Computed values

## Ag1 In3 P2 Te2 in P-4m2, interstitial Co atom
r2SCAN+rVV10 results
change in the cell's net magnetic moment due to a single cobalt interstitial: 2.87 μ_B

## Ge64 Y1 in P-43m, interstitial Co atom
DFT (r2SCAN) results
change in the cell's net magnetic moment due to a single cobalt interstitial: 0.00 μ_B